Computed values

We ran r²SCAN+rVV10 on amorphous Zn75Sn16Ge9 oxide (remark: a learned potential made the glass; this method failed its lab check; its conductivities tend to be low) and found that its Allen-Feldman thermal conductivity at 300 K is 0.770 W/(m K) and its thermal diffusivity at 300 K is 0.290 mm²/s.
We ran r²SCAN+rVV10 on amorphous N55Si40H5 at 2.577 g/cm³ (remark: a learned potential made the glass; the glass is under strong stress; this method failed its lab check; its conductivities tend to be low) and found that its Allen-Feldman thermal conductivity at 300 K is 1.26 W/(m K) and its thermal diffusivity at 300 K is 0.662 mm²/s.